Computed values

| Crystal | Symmetry | Theory | Result |
|---|---|---|---|
| ZnPt₃Ag₂ | P4/mmm | optB88-vdW | theoretical bandgap energy 0.0 eV |
| GaCoSr | P4/nmm | PBEsol+DMFT | largest screened d-shell local moment in the paramagnetic phase 0.188 Bohr magnetons; maximum instantaneous local moment of a d shell 1.396 Bohr magnetons; effective mass enhancement 1.271 |